HSE06 ΔSCF on r2SCAN+rVV10 geometries predicts that a surface In atom (bonded to 5 O; 1.5 Å below the adsorbate-free surface's top heavy atom) beside the adsorbed product of the step O-Sn(NMe2)3* + H2O → O-Sn(NMe2)2(OH)* + HNMe2 (earlier: Sn(NMe2)4 binds at O-H and loses NMe2 as HNMe2) on bixbyite-phase In₂O₃(111) after hydroxylation, with 3.4 OH/nm² in bridging positions (surface concentration Γ = 0.56 nm⁻²) (remark: its lab check passed, but had no case like this; its calibration, in a metal, may not carry over; the product may have lower forms) has an In 3d5/2 BE (vs. E_vac of the adsorbate-free surface, one-point calibration to experiment) of 448.73 eV.